Calculated properties

Compound  Space group  System  Theory  Result
tetragonal CaWO<sub>4</sub>  -  shear strain of +1.5% between the [001] and [110] directions  r2SCAN meta-GGA  energy relative to the unstrained cell 0.310 meV/atom; shear stress 0.510 GPa
Cu2ZnHfS4  I-42m  +1.6% biaxial strain in the (001) plane  PET-MAD-S 1.6+D3(BJ) (machine-learned potential)  energy relative to the unstrained cell 2.135 meV/atom; mean in-plane stress, positive in tension 1.099 GPa
Pb2CdSn2S5  R-3m  -0.75% biaxial strain in the (0001) plane  r2SCAN meta-GGA  energy relative to the unstrained cell 0.801 meV/atom; mean in-plane stress, positive in tension -0.702 GPa
KRb3Pd2H4  Amm2  -2.4% uniaxial strain along [010]  DFT (PBEsol)  energy relative to the unstrained cell 1.502 meV/atom; uniaxial stress, positive in tension -0.931 GPa
ordered Cd<sub>0.75</sub>Hg<sub>0.25</sub>TlCl  I-42m, no. 121  +2.4% biaxial strain in (001), no Poisson relaxation  r2SCAN meta-GGA  energy relative to the unstrained cell 5.535 meV/atom; mean in-plane stress, positive in tension 1.177 GPa
Pd<sub>2</sub>CuSn<sub>4</sub>  R-3m, no. 166  (10-10) plane strained biaxially by -1.6%  MACE-MPA-0 (machine-learned potential)  energy relative to the unstrained cell 2.452 meV/atom; mean in-plane stress, positive in tension -1.165 GPa
SrZnC<sub>2</sub>O<sub>6</sub>  R-3, no. 148  (10-10) plane strained biaxially by +0.75%  DFT (PBEsol)  energy relative to the unstrained cell 0.485 meV/atom; mean in-plane stress, positive in tension 0.895 GPa
CsAgMgTe<sub>2</sub>  I-4m2, no. 119  +3% [100] uniaxial strain  DFT (PBEsol)  energy relative to the unstrained cell 3.933 meV/atom; uniaxial stress, positive in tension 1.312 GPa
KHI2  I4/mcm  -1.5% biaxial strain in the (001) plane  PBEsol+D3(BJ)  energy relative to the unstrained cell 1.852 meV/atom; mean in-plane stress, positive in tension -0.575 GPa
LiCaCoH<sub>6</sub>  F-43m, no. 216  (110) plane strained biaxially by -2%  r2SCAN meta-GGA  energy relative to the unstrained cell 2.162 meV/atom; mean in-plane stress, positive in tension -2.094 GPa
ordered Si<sub>0.5</sub>Sn<sub>0.5</sub>  P-6m2, no. 187  (0001) plane strained biaxially by +1%  TM  energy relative to the unstrained cell 2.427 meV/atom; mean in-plane stress, positive in tension 1.680 GPa
Li<sub>2</sub>MgGeTe<sub>4</sub>  I-4, no. 82  (001) plane strained biaxially by +2%  CHGNet 0.3.0 (machine-learned potential)  energy relative to the unstrained cell 0.742 meV/atom; mean in-plane stress, positive in tension 0.190 GPa